Calculated properties

1. TiAu4 in Pnma, -0.75% biaxial strain in the (001) plane: MACE-MPA-0 (machine-learned potential) strain energy 1.266 meV per atom, average in-plane stress (σ_xx + σ_yy)/2 (tensile > 0) -1.544 GPa
2. HfSiO4 in I41/amd, +0.5% uniaxial strain along [001]: DFT-r2SCAN strain energy 0.291 meV per atom, uniaxial stress (+ tensile, − compressive) 2.011 GPa
3. Ti2Pt3Ni3 in Pmmm, -0.5% uniaxial strain along [010]: DFT-r2SCAN strain energy 0.308 meV per atom, uniaxial stress (+ tensile, − compressive) -1.212 GPa
4. full-Heusler CrCo2Ge, -1.5% biaxial strain in the (110) plane: PET-OMat-S (machine-learned potential) strain energy 6.297 meV per atom, average in-plane stress (σ_xx + σ_yy)/2 (tensile > 0) -5.825 GPa
5. Sn2Ge3Se5 in Immm, -3% biaxial strain in the (001) plane: DFT-r2SCAN strain energy 17.87 meV per atom, average in-plane stress (σ_xx + σ_yy)/2 (tensile > 0) -3.930 GPa
6. scheelite-type CaMoO4 in I4_1/a, +6.75% shear strain between [110] and [001]: PET-OMat-S (machine-learned potential) strain energy 5.599 meV per atom, shear stress 2.005 GPa
7. Ge3Si3C4 in Imm2, +1.5% shear strain between [010] and [100]: PET-OMat-S (machine-learned potential) strain energy 0.715 meV per atom, shear stress 1.115 GPa
8. Sn5S6Te4 in P3m1, +1.6% biaxial strain in the (0001) plane, other dimensions held: r2SCAN+D3(BJ) (remark: doubtful) strain energy 4.943 meV per atom
9. BeMg2SeTe2 in Imm2, -2.4% biaxial strain in the (010) plane: PET-OMat-S (machine-learned potential) strain energy 7.326 meV per atom, average in-plane stress (σ_xx + σ_yy)/2 (tensile > 0) -1.807 GPa
10. Fe2PdNi5 in Pbam, +1% biaxial strain in the (001) plane: MACE-MPA-0 (machine-learned potential) strain energy 1.782 meV per atom, average in-plane stress (σ_xx + σ_yy)/2 (tensile > 0) 2.357 GPa
11. HgTa2O6 in P42/mnm, -3% biaxial strain in the (001) plane: DFT-r2SCAN strain energy 18.93 meV per atom, average in-plane stress (σ_xx + σ_yy)/2 (tensile > 0) -7.688 GPa
12. scheelite LuNbO4 in I4_1/a, +2.4% biaxial strain in the (001) plane, other dimensions held: DFT-HSE06 (remark: doubtful: two programs disagree under PBEsol) strain energy 15.79 meV per atom
13. stannite Cu2CdSiTe4 in I-42m, -1.5% biaxial strain in the (100) plane: DFT-r2SCAN strain energy 2.745 meV per atom, average in-plane stress (σ_xx + σ_yy)/2 (tensile > 0) -1.025 GPa
14. InBi4Se7 in P-3m1, +2% biaxial strain in the (0001) plane: r2SCAN+rVV10 strain energy 4.367 meV per atom, average in-plane stress (σ_xx + σ_yy)/2 (tensile > 0) 1.310 GPa
15. BiSb3S2Se2Te2 in Pm, -2.4% uniaxial strain along [100]: PET-MAD-S 1.6+D3(BJ) (machine-learned potential) strain energy 2.584 meV per atom, uniaxial stress (+ tensile, − compressive) -1.175 GPa
16. chalcopyrite-type CuPN2, +1.6% biaxial strain in the (100) plane: DFT-r2SCAN strain energy 4.941 meV per atom, average in-plane stress (σ_xx + σ_yy)/2 (tensile > 0) 5.396 GPa
17. Mg3Y2Co2 in C2/m, +3% biaxial strain in the (010) plane: MACE-MPA-0 (machine-learned potential) strain energy 3.897 meV per atom, average in-plane stress (σ_xx + σ_yy)/2 (tensile > 0) 0.921 GPa
18. U3O8 in P-31m, +3.6% shear strain between [1-100] and [11-20]: CHGNet 0.3.0 (machine-learned potential) strain energy 3.116 meV per atom, shear stress 2.026 GPa
19. Nb3Ru in Pm-3n, -0.5% uniaxial strain along [111]: PET-OMAD-S (machine-learned potential) strain energy 0.196 meV per atom, uniaxial stress (+ tensile, − compressive) -0.774 GPa
20. GaAl5P5As in P3m1, -1.2% biaxial strain in the (0001) plane: GFN1-xTB (tight binding) strain energy 3.042 meV per atom, average in-plane stress (σ_xx + σ_yy)/2 (tensile > 0) -1.920 GPa
21. IrPtAg2Al4 in P4mm, +3% uniaxial strain along [100], other dimensions held: MACE-MPA-0 (machine-learned potential) strain energy 6.342 meV per atom, uniaxial stress (+ tensile, − compressive) 4.048 GPa
22. Au, -1.5% biaxial strain in the (111) plane: DFT (LDA) (remark: doubtful) strain energy 4.671 meV per atom
23. Ag2O3 in Fdd2, +1% biaxial strain in the (100) plane: MACE-MPA-0 (machine-learned potential) strain energy 0.853 meV per atom, average in-plane stress (σ_xx + σ_yy)/2 (tensile > 0) 0.971 GPa
24. La6PAs5 in C2/m, +1.5% shear strain between [001] and [010]: DFT-r2SCAN strain energy 0.928 meV per atom, shear stress 0.670 GPa
25. MnFe2Co4Pt2 in P3m1, +1% biaxial strain in the (0001) plane: MACE-MPA-0 (machine-learned potential) strain energy 2.543 meV per atom, average in-plane stress (σ_xx + σ_yy)/2 (tensile > 0) 3.117 GPa
26. Ta4CrW3N4 in I4mm, -1.5% biaxial strain in the (001) plane: DFT-HSE06 (remark: doubtful) strain energy 12.38 meV per atom
27. Mg6SnSiNF in F-43m, -0.8% uniaxial strain along [111]: optB88-vdW strain energy 0.314 meV per atom, uniaxial stress (+ tensile, − compressive) -0.764 GPa
28. Ca2GeS4 in P2_1/m, +2.4% uniaxial strain along [001], other dimensions held: DFT-PBEsol strain energy 2.839 meV per atom, uniaxial stress (+ tensile, − compressive) 1.868 GPa
29. BaSr3O8 in Fmmm, -2% uniaxial strain along [001]: PET-OMAD-S (machine-learned potential) strain energy 3.735 meV per atom, uniaxial stress (+ tensile, − compressive) -3.919 GPa
30. RbErS2 in R-3m, -2% uniaxial strain along [1-100]: SevenNet-0 (machine-learned potential) strain energy 2.077 meV per atom, uniaxial stress (+ tensile, − compressive) -1.201 GPa
31. Ag3AsS4 in Pmn2_1, -1% biaxial strain in the (100) plane: DFT-PBEsol strain energy 1.226 meV per atom, average in-plane stress (σ_xx + σ_yy)/2 (tensile > 0) -0.860 GPa
32. Sn4Ge4SeSTe6 in P-1, +1.2% biaxial strain in the (001) plane: PET-MAD-S 1.6 (machine-learned potential) strain energy 2.167 meV per atom, average in-plane stress (σ_xx + σ_yy)/2 (tensile > 0) 1.020 GPa